First-principles data

clean GaSb(110), neutral Zn atom on Ga's site, 1.58 nm² cell / rev-vdW-DF2//r2SCAN+rVV10 (remark: r2SCAN+rVV10 missed its lab check) / E_seg(6→surface), negative = favourable 0.07 eV / ΔE_seg from layer 6 to layer 2, negative when the atom prefers layer 2 0.03 eV / segregation energy from the 6th to the 3rd atomic layer, negative if favorable 0.02 eV / E(layer 4) − E(layer 6) 0.00 eV
clean InSb (110) facet, neutral N atom on Sb's site, 1.80 nm² supercell / rev-vdW-DF2//r2SCAN+rVV10 (remark: r2SCAN+rVV10 missed its lab check) / E_seg(6→surface), negative = favourable -0.04 eV / ΔE_seg from layer 6 to layer 2, negative when the atom prefers layer 2 -0.28 eV / segregation energy from the 6th to the 3rd atomic layer, negative if favorable 0.09 eV / E(layer 4) − E(layer 6) -0.06 eV
clean GaAs (110) facet, neutral N atom on As's site, 1.35 nm² supercell / HSE06-D3(BJ)//r2SCAN+rVV10 (remark: r2SCAN+rVV10 missed its lab check) / E_seg(6→surface), negative = favourable -0.41 eV / ΔE_seg from layer 6 to layer 2, negative when the atom prefers layer 2 -0.38 eV / segregation energy from the 6th to the 3rd atomic layer, negative if favorable 0.07 eV / E(layer 4) − E(layer 6) -0.05 eV
clean InP (110) facet, neutral Sb atom on P's site, 1.47 nm² supercell / r2SCAN+rVV10 (remark: this method missed its lab check) / E_seg(6→surface), negative = favourable -0.68 eV / ΔE_seg from layer 6 to layer 2, negative when the atom prefers layer 2 -0.09 eV / segregation energy from the 6th to the 3rd atomic layer, negative if favorable -0.12 eV / E(layer 4) − E(layer 6) -0.02 eV
H/Ge(110), neutral Pb atom on Ge's site, 1.36 nm² supercell / ωB97M-V//r2SCAN+rVV10 (remark: r2SCAN+rVV10 missed its lab check) / E_seg(6→surface), negative = favourable 0.14 eV / ΔE_seg from layer 6 to layer 2, negative when the atom prefers layer 2 -0.08 eV / segregation energy from the 6th to the 3rd atomic layer, negative if favorable -0.02 eV / E(layer 4) − E(layer 6) -0.01 eV
clean GaAs(110), strained by +3.0% in its plane, neutral C atom on As's site, 1.44 nm² cell / r2SCAN+rVV10 (remark: this method missed its lab check) / E_seg(6→surface), negative = favourable -0.13 eV / ΔE_seg from layer 6 to layer 2, negative when the atom prefers layer 2 -0.22 eV / segregation energy from the 6th to the 3rd atomic layer, negative if favorable 0.03 eV / E(layer 4) − E(layer 6) -0.05 eV
adsorbate-free GaAs(110) at an in-plane lattice strain of +3.0%, neutral Si atom on Ga's site, 1.44 nm² supercell / RPBE//r2SCAN+rVV10 (remark: r2SCAN+rVV10 missed its lab check) / E_seg(6→surface), negative = favourable -0.60 eV / ΔE_seg from layer 6 to layer 2, negative when the atom prefers layer 2 -0.37 eV / E(layer 4) − E(layer 6) -0.15 eV